DFT results

C5NTi6 (P-3m1) | PBEsol | density of states within about 0.4 eV of the Fermi level: 0.208 states/eV per atom
ordered Hf0.25Ti0.75Si (Pm), Sc_{Hf} center, substitution level 1/4 | PBE | density of states within about 0.4 eV of the Fermi level: 0.419 states/eV per atom
ZrTi2Cr2N5 (R3m) | LDA | density of states within about 0.4 eV of the Fermi level: 0.572 states/eV per atom | spin polarisation near the Fermi level: 23.62 % | largest spin moment on one atom: 2.026 μB
Ge3N3P5Sn3 (P-6) | revPBE | density of states within about 0.4 eV of the Fermi level: 0.234 states/eV per atom
Hf3NZn (Cmcm) | r²SCAN+rVV10 | density of states within about 0.4 eV of the Fermi level: 0.538 states/eV per atom
FeB-type lanthanum monosilicide | r²SCAN | density of states within about 0.4 eV of the Fermi level: 0.759 states/eV per atom
cubic Laves phase CaPt2 | r²SCAN | density of states within about 0.4 eV of the Fermi level: 0.565 states/eV per atom
Cd2Pt (Fm-3m) | r²SCAN (remark: doubtful) | density of states within about 0.4 eV of the Fermi level: 0.295 states/eV per atom
Al4CuRu (P4/mmm), Zn_{Al} center, 3.12% Zn doping | r²SCAN | density of states within about 0.4 eV of the Fermi level: 0.341 states/eV per atom
Al4CuPt (R-3m), C_{i}[0] center, 24-atom supercell | r²SCAN | density of states within about 0.4 eV of the Fermi level: 0.295 states/eV per atom
3R-CaSi2 (R-3m), neutral Si vacancy, under -1.2% of biaxial strain in the (0001) plane, 48-atom cell | r²SCAN | density of states within about 0.4 eV of the Fermi level: 0.233 states/eV per atom
LaSi4Ti3 (Pm), V_{Si}[0] center (site 2 of 4), 32-atom supercell | r²SCAN | density of states within about 0.4 eV of the Fermi level: 0.602 states/eV per atom
Ge9Pb (Cm) | PBEsol | density of states within about 0.4 eV of the Fermi level: 0.105 states/eV per atom
S2Se2SnTa (P3m1), Cl_{Se} center (next to 3 Ta), 25% Cl doping | LDA | density of states within about 0.4 eV of the Fermi level: 0.344 states/eV per atom
vanadium(IV) carbide (Immm) | WC | density of states within about 0.4 eV of the Fermi level: 0.543 states/eV per atom
CHfN2Ti2 (P3m1), C_{i}[0] center, 24-atom supercell | PBE | density of states within about 0.4 eV of the Fermi level: 0.347 states/eV per atom
A15 AuZr3, C_{i}[0] center, 32-atom supercell | r²SCAN | density of states within about 0.4 eV of the Fermi level: 0.860 states/eV per atom
palladium monoselenide (P63/mmc) | r²SCAN | density of states within about 0.4 eV of the Fermi level: 0.532 states/eV per atom
hcp elemental ruthenium | PBE | density of states within about 0.4 eV of the Fermi level: 0.820 states/eV per atom
B2 LuIr (Pm-3m) | r²SCAN (remark: doubtful) | density of states within about 0.4 eV of the Fermi level: 0.278 states/eV per atom
SnSi3 (P1), B substituting for Si (site 9 of 9), 1 in 18 | PBEsol | density of states within about 0.4 eV of the Fermi level: 0.114 states/eV per atom
AgAl4Co (R-3m), Pd_{Co} center, substitution level 1/4 | r²SCAN | density of states within about 0.4 eV of the Fermi level: 0.437 states/eV per atom
As2GaIn3Sb2 (Pm), In_{i}[0] center, 32-atom supercell | PBEsol | density of states within about 0.4 eV of the Fermi level: 0.403 states/eV per atom
rocksalt indium monoarsenide (Fm-3m) | PBEsol (remark: doubtful) | density of states within about 0.4 eV of the Fermi level: 0.521 states/eV per atom